DFT results

rev-vdW-DF2 predicts that solid Mo(C8H11N)(CO)3 (C8H11N has SMILES CN(C)c1ccccc1) (molecular crystal, space group P-1, 4 formula units per primitive cell, hypothetical packing copied from the Cr analogue) has a dens. of 1.753 g/cm³.
HISS predicts that As on Ga's site in zinc-blende GaAs (F-43m) (net spin 1 μB at charge +1 and 0 μB at charge 0) (remark: this level is far from its measurements; such values missed their lab check) has a vertical PL energy, conduction band electron captured by the defect at q = +1 of 0.53 eV, an optical ionization energy (vertical) for electron detrapping from charge 0 of 0.79 eV, a vertical photoluminescence energy for hole capture at charge 0 of 0.92 eV and a vertical optical ionization energy, hole to the valence band, initial charge state +1 of 1.18 eV.
HSE06 on r²SCAN geometries predicts that 3C-SiC:Al (F-43m, [Al] = 1.5×10²¹ cm⁻³, 3.12% of C sites) (periodic array of neutral dopants, at the undoped r2SCAN lattice, no spin-orbit coupling) (remark: not checked against measurements) has a doping-induced conduction band edge shift (aligned at the host cores) of 0.029 eV, a fraction of spectral weight preserved at the conduction band edge of 96 %, a CBM weight on Al of 2.8 % and a minority-spin CBM minus majority-spin CBM of 0.017 eV.
harmonic transition-state theory on optB88-vdW//rev-vdW-DF2 gives the conversion of adsorbed CH₃C(CH)CH₂ and adsorbed oxygen into adsorbed CH₃C(CH)CH and adsorbed OH on W(110) (remark: the same calculation in rev-vdW-DF2 missed its lab check on barriers) a lg(kf/s⁻¹) at 200 °C, site-normalised, unit coverages of 0.0, a lg(kf/s⁻¹) at 300 °C, site-normalised, unit coverages of 2.3, a lg(kf/s⁻¹) at 400 °C, site-normalised, unit coverages of 3.9 and a log10 of the reverse rate constant in s⁻¹ at 300 °C, per site at unit coverages of 8.3.